According to r2SCAN+D3(BJ)-ATM, Ag2CdI4 (P-42m) (remark: without LO-TO splitting) has an ω<sub>max</sub>(Γ) of 145 cm-1.